Simulation summary

Formula  Space group  Functional  Result
Sr2SnGeN  P21/m  r2SCAN+rVV10  ⟨V_Bader⟩(Sr) 19.9 Å3; ⟨V_Bader⟩(Sn) 41.5 Å3; ⟨V_Bader⟩(Ge) 24.3 Å3; ⟨V_Bader⟩(N) 19.6 Å3
Mg3In2S6  P3m1  r2SCAN+rVV10  ⟨V_Bader⟩(Mg) 6.3 Å3; ⟨V_Bader⟩(In) 16.8 Å3; ⟨V_Bader⟩(S) 33.4 Å3
V6C2N  P-3m1, no. 164  DFT (r2SCAN)  ⟨V_Bader⟩(V) 10.7 Å3; ⟨V_Bader⟩(C) 10.6 Å3; ⟨V_Bader⟩(N) 9.9 Å3
Ag4Cl3F2  C2/c, no. 15  DFT (r2SCAN)  ⟨V_Bader⟩(Ag) 19.2 Å3; ⟨V_Bader⟩(Cl) 26.9 Å3; ⟨V_Bader⟩(F) 14.0 Å3
Sr2PdCu4Ga3  P-4m2, no. 115  DFT (r2SCAN)  ⟨V_Bader⟩(Sr) 18.2 Å3; ⟨V_Bader⟩(Pd) 21.9 Å3; ⟨V_Bader⟩(Cu) 17.5 Å3; ⟨V_Bader⟩(Ga) 19.4 Å3
Y3Pd12Al  P4/mmm, no. 123  DFT (r2SCAN)  ⟨V_Bader⟩(Y) 13.2 Å3; ⟨V_Bader⟩(Pd) 18.1 Å3; ⟨V_Bader⟩(Al) 7.6 Å3
ScZrPt6  P4/mmm, no. 123  DFT (r2SCAN)  ⟨V_Bader⟩(Sc) 9.2 Å3; ⟨V_Bader⟩(Zr) 11.3 Å3; ⟨V_Bader⟩(Pt) 17.9 Å3
GdAu3Al7  R-3c, no. 167  DFT (r2SCAN)  ⟨V_Bader⟩(Gd) 17.7 Å3; ⟨V_Bader⟩(Au) 35.8 Å3; ⟨V_Bader⟩(Al) 10.3 Å3
CsNS2O4F2  P21/c  DFT (r2SCAN)  ⟨V_Bader⟩(Cs) 37.6 Å3; ⟨V_Bader⟩(N) 16.7 Å3; ⟨V_Bader⟩(S) 4.1 Å3; ⟨V_Bader⟩(O) 18.9 Å3; ⟨V_Bader⟩(F) 16.1 Å3
Cs2TlAg3Cl6  P4/mmm  r2SCAN+rVV10  ⟨V_Bader⟩(Cs) 38.8 Å3; ⟨V_Bader⟩(Tl) 27.4 Å3; ⟨V_Bader⟩(Ag) 24.7 Å3; ⟨V_Bader⟩(Cl) 30.0 Å3
Hf5AuSb3  P63/mcm, no. 193  DFT (r2SCAN)  ⟨V_Bader⟩(Hf) 16.1 Å3; ⟨V_Bader⟩(Au) 23.0 Å3; ⟨V_Bader⟩(Sb) 28.1 Å3
Ni6Ga2B  Fm-3m, no. 225  DFT (r2SCAN)  ⟨V_Bader⟩(Ni) 11.1 Å3; ⟨V_Bader⟩(Ga) 11.8 Å3; ⟨V_Bader⟩(B) 6.3 Å3